Simulation summary

HSEsol run on Li₇Cu (Cmmm, orthorhombic) (remark: doubtful: the k-mesh, or the interpolation on it, may be too coarse) finished: DOS near E_F (about ±0.2 eV) = 0.376 states/eV per atom
vdW-DF3-opt2 run on Ta₂ReS₆ (Cm, monoclinic) finished: DOS near E_F (about ±0.2 eV) = 0.386 states/eV per atom
WC run on SmScP₂ (R3̄m, rhombohedral), same cell size and shape as LaScP₂ finished: DOS near E_F (about ±0.2 eV) = 3.596 states/eV per atom, mean Fermi speed = 0.559 10⁵ m/s, spin polarisation of the electronic states near the Fermi level = 94.34 %, maximum site-projected spin moment = 5.364 μB
LDA run on ScSe₃ (Cmcm, orthorhombic), -2.4% uniaxial strain parallel to [010] finished: DOS near E_F (about ±0.2 eV) = 0.214 states/eV per atom